Calculated properties

| Crystal | Space group | Case | Functional | Result |
|---|---|---|---|---|
| rhodium cobalt sulfide (RhCo8S8) | I4/mmm | P_S (5-fold site), sublattice concentration 1/16 | HSE06 hybrid DFT | density of states within about 0.4 eV of the Fermi level 0.281 states/eV per atom |
| Pt3AgCu2Al2 intermetallic | Pmmm | Pd_Cu, sublattice concentration 1/8 | DFT (PBEsol) | density of states within about 0.4 eV of the Fermi level 0.236 states/eV per atom |
| AsB4P2Sb | Cm | (010) surface, 6.7 Å thick film | r2SCAN meta-GGA | ionization potential 5.55 eV |
| Cr23C6-type B6Fe23 | - | C_B, sublattice concentration 1/6 | DFT (PBEsol) | lattice constant a 10.43 Å; mean distance from the doped site to its 8 nearest neighbours 2.052 Å; change in volume per atom -0.538 % |
| potassium indium bromide (K4InBr5) | I4/m | (001) surface, 6.5 Å thick film | HISS | ionization potential 5.93 eV |
| MgLa2Ga2 intermetallic | - | thin film exposing the (100) face, film thickness ~8 Å, plane indexed on the ordered lattice, Si replacing the outermost Ga atoms | HSE06 hybrid DFT | theoretical band gap 0.00 eV |
| HfRh2Zn intermetallic | Fm-3m | V_Zn^{0}, 32-atom supercell | DFT (PBEsol) | density of states within about 0.4 eV of the Fermi level 0.243 states/eV per atom |
| strontium zinc oxide (Sr2ZnO3) | C2/c | (001) surface, 11.8 Å thick film | DFT (PBEsol) | ionization potential 4.54 eV |